According to DFT-HSE06, Na2SnGeCl6 (space group R3) has a computed Eg^dir of 4.744 eV.

At the DFT-HSE06 level, CaNiPb (space group P4/nmm) shows a computed Eg of 0.00 eV.

According to DFT-r2SCAN, Fe3Co2Ni (space group P2/m) (remark: doubtful: it relaxed to a cell whose proportions differ from the given one's by over 8%) has a cell volume per atom of 11.4 Å3/atom.

According to DFT-HSE06, TaZrSi (space group I4/mmm) has a D(E) averaged from about 0.4 eV below to about 0.4 eV above EF of 0.501 states/eV per atom.

At the HSE06+D3 level, LiYCl4 (space group C2/m) shows a lowest zone-center optical phonon frequency (negative if imaginary) of 69.96 cm-1.

According to DFT-HSE06, Ti3Ru2Ga (space group P4/mmm) has a bulk modulus B0 of 193 GPa.

According to DFT-PBEsol, Cd3Zn2S3Se2 (space group R3m) has a bulk modulus B0 of 63 GPa.

According to r²SCAN+D4, InGa3P2As2 (space group P3m1) (at 1 gigapascals) has a cell volume per atom of 22.3 Å3/atom.

At the DFT-r2SCAN level, B7NP6 (space group I-4m2) shows a lowest zone-center optical phonon frequency (negative if imaginary) of -93.60 cm-1.

At the SCAN+rVV10 level, TaMoAuPt (space group Pmmm) shows a formation energy per atom of -0.33 eV per atom.

At the DFT-PBEsol level, Cd2SeS (space group C2/m) (remark: without LO-TO splitting) shows a highest optical phonon frequency at Γ of 227 cm-1.

At the HSE12 level, LaTaC2 (space group R-3m) shows a computed Eg of 0.00 eV.